Ti2NbMoS8 (Pmm2), [100] axis strained uniaxially by -2% / optB88-vdW / electronic density of states near the Fermi level (within about 0.4 eV): 0.476 states/eV per atom
ordered GaTe0.5S0.5 (P4/mmm) / AM05 / electronic density of states near the Fermi level (within about 0.2 eV): 0.346 states/eV per atom
CuNi4In (P-6m2) / DFT-r2SCAN (remark: doubtful: it includes the strain energy of another functional's geometry) / formation enthalpy: 0.13 eV atom⁻¹
FePd4Ni4 (I4/mmm), (110) biaxial strain, ε = -1.5% / DFT-r2SCAN / ε_⊥ (normal to the (110) plane): 1.834 %